First-principles data

monoclinic Ga2O3, iridium on the gallium site, charge +1, spin 1/2, on the Ga site with 6 O at a mean 2.00 Å, about Cs symmetry, nucleus: Ir with 6 O at 1.95 to 2.04 Å, part of the defect and with the most spin by HSE06 (remark: transition-metal guests' couplings missed their lab check; much of the isotropic part may be the PAW potential's error; the PAW potential made test molecules' isotropic parts too large; the orbital term is left out, and may be large; the isotropic part lacks core polarization; in a test radical the isotropic part was over 25% off the all-electron value) -> isotropic ¹⁹³Ir hyperfine coupling a -68.0 MHz
quartz (SiO2) (space group P3_221), iridium on the silicon site, charge -1, spin 1, about C2 symmetry, nucleus: Ir with 4 O at 1.94 to 1.95 Å, part of the defect and with the most spin by DD-PBE0 on HSE06 geometries (remark: transition-metal guests' couplings missed their lab check; much of the isotropic part may be the PAW potential's error; the PAW potential made test molecules' isotropic parts too large; the orbital term is left out, and may be large; the isotropic part lacks core polarization) -> isotropic ¹⁹³Ir hyperfine coupling a -95.2 MHz